## ZnS(110) (F-43m)/Y2MoO6(100) (C2/c) heterointerface
r²SCAN+rVV10 with HSE06 band edges results
VBM of ZnS relative to Y2MoO6: 1.01 eV
CBM of ZnS relative to Y2MoO6: 1.08 eV

## BaF2(111) (Fm-3m)/Zn2SiO4(12-3-1) (R-3) heterointerface, coincidence cell 2
r²SCAN+rVV10 with HSE06 band edges results
VBM of BaF2 relative to Zn2SiO4: -1.99 eV
CBM of BaF2 relative to Zn2SiO4: 2.00 eV

## GeSe(001) (Pnma)/GeSb2Te4(0001) (R-3m) heterointerface
r²SCAN+rVV10 with HSE06 band edges results
VBM of GeSe relative to GeSb2Te4: -0.141 eV
CBM of GeSe relative to GeSb2Te4: 0.963 eV

## tetragonal AlSbO4 (I41md, tetragonal)
HSE06 results
computed E_gap: 3.46 eV

## Cr3C2(001) (Pnma)/GeO2(100) (P42/mnm), coincidence cell 3
r²SCAN+rVV10 results
minimum interfacial distance: 1.64 angstrom
interface dipole (ID): -1.19 eV

## P-3m1 SrMg2Sb2(0001) on Pnma SrCaGe(001)
r²SCAN+rVV10 with HSE06 band edges results
VBM of SrMg2Sb2 relative to SrCaGe: -0.772 eV
CBM of SrMg2Sb2 relative to SrCaGe: -0.334 eV

## TiC(100)/monolayer WS2 contact
r²SCAN+rVV10 results
unrelaxed work of separation W_sep: 0.422 J/m²
out-of-plane spacing between the 2D layer and the electrode: 3.20 angstrom
work function Φ of the contact: 4.66 eV
sheet-induced vacuum level shift: -0.0444 eV

## RuO2(110)/monolayer BiOCl contact
r²SCAN+rVV10 results
remark: the sheet didn't stay whole
unrelaxed work of separation W_sep: 0.540 J/m²
out-of-plane spacing between the 2D layer and the electrode: 1.89 angstrom
work function Φ of the contact: 5.49 eV
sheet-induced vacuum level shift: -0.322 eV